Computed values

Calculations on Ti at the coincidence interface of Mo(110) with N-terminated TiN(111) (one solute atom per 0.98 nm², matched at 14:13 surface cells, rotated by 0.8°, TiN strained by 0.2% and -2.7%) with r2SCAN (remark: not checked against measurements; an idealized interface, with no sites tried inside the TiN; the fracture surfaces are metastable) yield a solute segregation energy to the free TiN fracture surface relative to a substitutional site in bulk Mo (negative if bound) of -3.38 eV. Calculations on CH3C-covered Ir(211) (1.09 nm² cell) with rev-vdW-DF2 yield a work function of the adsorbate-covered surface at 4.6 per nm² of 3.94 eV, a Bader net charge per adsorbed species (mean) at 4.6/nm² of -0.25 e, a work function of the adsorbate-covered surface at 5.5 per nm² of 3.68 eV, a Bader net charge per adsorbed species (mean) at 5.5/nm² of -0.25 e, a work function of the adsorbate-covered surface at 7.3 per nm² of 3.50 eV and a Bader net charge per adsorbed species (mean) at 7.3/nm² of -0.26 e. Calculations on a defect pair of Sn incorporated on the Hf sublattice and the O vacancy in monoclinic HfO2 (#14) (on the O site with 3 Hf neighbours at a mean 2.08 Å, net spin 1 μB at charge +1 and 0 μB at charge 0) with HSE06 (remark: one charge is never the lowest (negative U); such values missed their lab check) yield a Franck–Condon shift d_FC in charge state +1, from the geometry of charge state 0 of 1.37 eV, a Huang–Rhys factor on the q = +1 potential energy surface, starting from the q = 0 structure of 54, an effective harmonic phonon energy of the q = +1 potential energy curve in the +1/0 configuration coordinate diagram of 22 meV, a Franck–Condon shift d_FC in charge state 0, from the geometry of charge state +1 of 1.36 eV, a Huang–Rhys factor on the q = 0 potential energy surface, starting from the q = +1 structure of 54 and an effective harmonic phonon energy of the q = 0 potential energy curve in the +1/0 configuration coordinate diagram of 21 meV. Calculations on the gas-phase reaction SiI(NMe2)3 → Si(NMe2)3 + I with a collision-limit estimate on CCSD(T)//PBE0-D3(BJ) (remark: not checked against measurements) yield an upper limit of log10 k∞ (k∞ in s⁻¹) at 200 °C of -20.8, an upper limit of log10 k∞ (k∞ in s⁻¹) at 300 °C of -14.1 and an upper limit of log10 k∞ (k∞ in s⁻¹) at 400 °C of -9.5. Calculations on an O atom (bonded to 3 In; 2.69 Å from the defect) at an O vacancy (charge 0; the missing O was bonded to 4 In; nearest metals In at 1.8 Å, In at 2.2 Å, In at 2.3 Å, In at 2.5 Å and In at 3.7 Å) in amorphous In-Ga-Zn oxide (In:Ga:Zn = 5:1:3) with HSE06 on r2SCAN geometries (remark: such values missed their lab check; a learned potential made the glass) yield a ¹⁷O quadrupole coupling constant (C_Q) of 5.62 MHz. With ωB97M-V/SMD//B3LYP-D4, we obtain for the second transition state in the aqueous cleavage of the Si-N bond of Si(NHSiH3)3-NH2 (a cluster model of silicon nitride) by HO2⁻ (keeping its O-O bond) (3 further explicit waters, etchant at 1 mol/L, associative path; at this point: H transfer) a Si-N WBO (bond to leaving group) of 0.59, an IAO partial charge of the central Si of 1.70 e and a leaving N atom charge (IAO) of -0.86 e. With r2SCAN+rVV10, we obtain for a rearranged form of fluorinated β-Ga2O3(010), with terminal F and bridging F, after adsorbing 4.4 HF per nm² (1.37 nm² cell) (remark: a rebuilt layer, which a real surface needn't reach) a valence band maximum of the slab's upper half relative to vacuum of -8.21 eV and an E_LUMO − E_vac for the upper half of the slab of -4.81 eV. Calculations on an isolated Cl⁰–Nb⁰ atom pair (lowest electronic state found, spin-unrestricted) with scalar-relativistic PBE0 (remark: unlike r2SCAN's) yield a difference between the numbers of majority- and minority-spin electrons at 0.35 Å of 2, a difference between the numbers of majority- and minority-spin electrons at 1.3 Å of 2, a difference between the numbers of majority- and minority-spin electrons at 1.4 Å of 2, a difference between the numbers of majority- and minority-spin electrons at 1.5 Å of 2 and a difference between the numbers of majority- and minority-spin electrons at 1.6 Å of 2. Calculations on the reaction MoCl5 → MoCl4* + Cl* at a full inhibitor layer of ethanol (bound by EtOH + OH* → C2H5O* + H2O; 3.4 per nm²), less one molecule per cell, on model native oxide of Mo: a-MoO3, 4.1 OH nm⁻² (1.46 nm² cell, gas at 10 Pa) with transition-state theory on optB88-vdW//r2SCAN+rVV10 (remark: not checked against measurements; from a constrained structure, not a true saddle; one patch of a glass that a learned potential made; the top may be a constrained point on the way into the layer; with estimated vibrations) yield a log10 of the first-order rate constant for reaction of the adsorbed species, in s⁻¹, at 400 °C of 6.9. Calculations on missing O atom near the interface of amorphous Al2O3 with amorphous InGa3Zn2O8 (3.9 Å into the amorphous InGa3Zn2O8 from interface 2, at a site bonded to 2 Ga + 1 Zn) with r2SCAN (remark: one site in one model; a metastable level in HSE06; the glass itself may hold the carrier; the same calculation in HSE06 missed its lab check) yield a (+1/0) charge transition level above the VBM of amorphous InGa3Zn2O8 of 1.05 eV. Calculations on a Zn atom (bonded to 4 O at 1.89 to 2.08 Å) in low-density a-InGaZnO4 (ρ = 5.53 g/cm³) (defect-free, quenched sample 7) with HSE06 on r2SCAN geometries (remark: such values missed their lab check; a learned potential made the glass) yield a ⁶⁷Zn quadrupole coupling C_Q (eQV_zz/h) of 22.2 MHz. Calculations on the reaction Mo(NtBu)2(NMe2)* + H2 → MoH(NtBu)2* + HNMe2 on O-Mo(NtBu)2(NMe2)* on amorphous SiO2 (4.1 OH nm⁻²) formed from (tBuN)2(NMe2)2Mo and O-H* by HNMe2 elimination (1.45 nm² cell, gas at 10 Pa) with transition-state theory on r2SCAN+rVV10 (remark: not checked against measurements; one patch of a glass that a learned potential made; the slab has a lower form) yield a log10 of the first-order rate constant for desorption of the gaseous product in s⁻¹ at 250 °C of 8.7 and a lg of the reactive collision probability at the surface at 250 °C of -14.2. Calculations on an adlayer of CuCp on Cu(111) (1.41 nm² cell) with rev-vdW-DF2 (remark: not checked against measurements) yield an E_f per adsorbate at 0.7 nm⁻² (average, referenced to Cu(s), CH4(g) and H2(g)) of 5.84 eV, an E_f per adsorbate at 1.4 nm⁻² (average, referenced to Cu(s), CH4(g) and H2(g)) of 5.75 eV, an E_f per adsorbate at 2.1 nm⁻² (average, referenced to Cu(s), CH4(g) and H2(g)) of 5.73 eV, an E_f per adsorbate at 2.8 nm⁻² (average, referenced to Cu(s), CH4(g) and H2(g)) of 5.73 eV, an E_f per adsorbate at 3.5 nm⁻² (average, referenced to Cu(s), CH4(g) and H2(g)) of 5.85 eV and an E_f per adsorbate at 5.0 nm⁻² (average, referenced to Cu(s), CH4(g) and H2(g)) of 6.07 eV. Calculations on a single Cu adatom on the Mo_0.75Ti_0.25 top layer of Mo(110) with r2SCAN+rVV10 (remark: this method missed its lab check on metal adatoms; the added element's arrangement is assumed) yield an adsorption energy relative to the free atom (negative = bound) of -3.828 eV. Calculations on 3C-SiC (F-43m) with Bi on 1.56% of the Si sites (7.6×10²⁰ cm⁻³) (periodic array of neutral dopants, at the undoped r2SCAN lattice, no spin-orbit coupling) with TASK on r2SCAN geometries (remark: not checked against measurements) yield a free-electron density normalized to the dopant density (n/N_dop) of 1. Calculations on the gas-phase dissociative electron attachment e⁻ + InMe2(OMe) → InMe2⁻ + OCH3 with ωB97M-V//ωB97X-D3(BJ) (remark: not checked against measurements) yield a thermodynamic threshold (T = 0 K) of 2.12 eV. With ωB97M-V//ωB97X-D3(BJ), we obtain for gaseous AlI2 (name: aluminium diiodide) (remark: not checked against measurements) a first vertical ionization energy of 7.93 eV, a vertical electron affinity of 2.06 eV, an EA_ad of 2.76 eV and a vertical photodetachment energy of the anion of 3.11 eV. With scalar-relativistic MP2, we obtain for an isolated Be⁰–Pb⁰ atom pair (lowest electronic state found, spin-unrestricted) (remark: unlike r2SCAN's) a difference between the numbers of majority- and minority-spin electrons at 0.6 Å of 0.00. With HSE06 on r2SCAN geometries, we obtain for an O atom (bonded to 2 In, 1 Ga and 1 Zn; 2.22 Å from the defect) at interstitial H (charge -1; as a hydroxyl; nearest metals Zn at 2.4 Å, Zn at 2.5 Å, In at 2.6 Å, In at 2.6 Å and In at 3.1 Å) in amorphous 5:1:6 indium-gallium-zinc oxide (remark: such values missed their lab check; a learned potential made the glass; it may ionize in a larger cell; metals trap two of the electrons, and in HSE06 such forms are almost never as stable as charge +1; includes a lasting rearrangement of the glass) a ¹⁷O quadrupole coupling constant (C_Q) of 2.88 MHz. With HSE06-D3(BJ)//r2SCAN+rVV10, we obtain for bis(cyclopentadienyl)ruthenium adsorbed on amorphous Ta2O5 with 4.7 OH per nm² (1.27 nm² cell) (remark: not checked against measurements; one patch of a glass that a learned potential made; the slab has a lower form) an adsorption energy for molecular (undissociated) adsorption, negative if favourable of -1.32 eV. With r2SCAN+rVV10//rev-vdW-DF2, we obtain for Cl transfer from Al(N(CH3)2)2Cl* to the Al/Ni-terminated NiAl(110) surface to give Al(N(CH3)2)2* and Cl* (remark: the same calculation in rev-vdW-DF2 missed its lab check; the saddle has no imaginary mode on a rigid slab) a barrier height from the adsorbed reactant to the transition state of 0.87 eV and a transition-state energy relative to the gas-phase reactant of -2.00 eV. With r2SCAN+rVV10, we obtain for AsH3/hydroxylated α-Al2O3(0001), bridging OH density 15.3 nm⁻² (coverage 0.73 per nm², intact) a nearest nonbonded approach of adsorbate As to surface O of 2.96 Å and a largest adsorption-induced change in As-H bond length of 0.009 Å. Calculations on the reactant complex of the gas-phase oxidative addition RhCl(PF3) + HCl → RhHCl2(PF3) (triplet) with r2SCAN-D4//ωB97X-D3(BJ) (remark: not checked against measurements) yield a H − H(separated reactants) at 298 K of -49.5 kJ/mol. With ωB97M-V//ωB97X-D3(BJ), we obtain for gaseous Si(SiCl3)Cl2 (name: dichloro(trichlorosilyl)silicon) a Si 3p component of the MO emptied upon vertical ionization of 49 %, a Cl 3p component of the MO emptied upon vertical ionization of 30 %, a Si 3s component of the MO emptied upon vertical ionization of 15 %, a vacated-MO fraction outside the free atoms' occupied AO shells (vertical ionization) of 6 % and an rms radius of the hole orbital for vertical ionization of 2.0 Å.